r2SCAN meta-GGA run on Zn diffusion along the Σ17 (410)[001] symmetric tilt grain boundary in fcc Cu (remark: this method missed its lab check) finished: segregation energy relative to the most stable site in bulk Cu (negative = favourable) = -0.19 eV